We ran optB88-vdW//r2SCAN+rVV10 on the reaction CH3O3S* → CH3O2S* + O* at a full inhibitor layer of methanesulfonic acid (bound by MeSO3H → CH3SO3* + ½ H2; 5.6 per nm²) on TiN(100) (clean surface) (lateral cell area: 1.78 nm²) (remark: r2SCAN+rVV10 missed its lab check on layers' densities and losses; the products may lie far above their lowest places) and found that its ΔE_r (products adsorbed on the surface) is 1.37 eV.